DFT results

monoclinic ordered Mg0.5Cd0.25Zn0.25S (Pm) by GGA-PBEsol -> energy of formation -1.05 eV per atom